Simulation summary

## the reaction Ru(C2H5)Cp(CO)2* → Ru(cyclo[CCHCHCHCH])(C2H5)(CO)2* + H* on Ru(0001) precovered with 10.1 H per nm², 1.59 nm² cell
RPBE//rev-vdW-DF2 results
remark: the search may have missed a lower arrangement of the layer
activation energy from the adsorbed reactant: 0.76 eV
transition-state level on the energy profile, with the gas-phase reactant as zero: 0.79 eV
change in apparent activation energy relative to the clean surface, both measured from the gas phase: 0.65 eV

## monoclinic ZrO2 (space group P21/c), vacancy of O next to interstitial H, charge -2, spin 1/2, on the O site with 4 Zr at a mean 2.21 Å, about C1 symmetry, nucleus: Zr with 1 H at 1.98 Å and 6 O at 2.12 to 2.31 Å, 3.28 Å from the atom with the most spin
HSE results
net unpaired spin inside the atomic Voronoi polyhedron: 0.140 electrons
s-projected spin magnetization within the atom's PAW sphere: 0.010 electrons
net p-electron spin within the atom's projector augmented-wave sphere: 0.001 electrons
N_d↑ − N_d↓ in the atom's PAW sphere: 0.082 electrons
atomic f spin population ρ_f (PAW sphere): 0.001 electrons

## the reactant complex of the gas-phase ligand exchange Al(CH3)2Cl + BH3 → AlH(CH3)Cl + BH2CH3, singlet
PW6B95-D3(BJ)//ωB97X-D3(BJ) results
remark: not checked against measurements
H − H(separated reactants) at 298 K: -90.7 kJ mol⁻¹

## pair of neutral O and Sr atoms in vacuum, lowest electronic state found, relative to the separate atoms
scalar-relativistic PBE0 results
remark: not checked against measurements
interatomic potential at 0.15 Å: 10075.8 eV
interatomic potential at 0.2 Å: 5883.5 eV
interatomic potential at 0.25 Å: 3776.1 eV
interatomic potential at 0.3 Å: 2493.6 eV
interatomic potential at 0.35 Å: 1700.1 eV
interatomic potential at 0.4 Å: 1196.3 eV